Calculated properties

r2SCAN ΔSCF on r2SCAN+rVV10 geometries predicts that a surface Si atom (bonded to 3 Si, and to O of the adsorbate; 0.4 Å below the adsorbate-free surface's top heavy atom) beside reacted Si(OEt)4 (split into C6H15O3Si (on Si) and C2H5O (on Si)) on p(2×2) asymmetric-dimer reconstruction of clean Si(100) (coverage 0.85 per nm²) (remark: its lab check passed, but had no case like this; other products may be lower) has an E_B(Si 2p3/2) (adsorbate-free surface E_vac = 0, calibrated to one experimental line) of 105.60 eV, a Si 2p3/2 chemical shift referenced to the substrate's own Si 2p3/2 line of 1.35 eV, an initial-state contribution to the substrate-referenced silicon 2p3/2 binding-energy shift of 1.16 eV and a final-state contribution to the Si 2p3/2 core-level shift relative to the substrate peak of 0.19 eV.